## near-interface O vacancy in HfO2/SiO2/strained Si0.5Ge0.5(001) (in-plane lattice constant of Si), 1.1 Å into the amorphous SiO2 from interface 1, the upper (001) face of Si0.5Ge0.5 against SiO2, total charge 0, reaction: Si-Si + H2O → Si-OH + H-Si
DFT-r2SCAN results
remark: one path at one site in one model; may include a change elsewhere in the stack; only H's modes are counted, with one too many at the saddle; not checked against measurements
forward-barrier shift from zero-point motion with hydrogen: -0.032 eV
zero-point energy contribution to the forward reaction barrier for deuterium: -0.023 eV
ZPE correction to the reverse activation energy (H): 0.064 eV
zero-point contribution to the barrier of the back reaction with deuterium: 0.045 eV
ZPE(final state) − ZPE(initial state), H isotope: -0.096 eV
ΔE_ZPE (reaction, D): -0.068 eV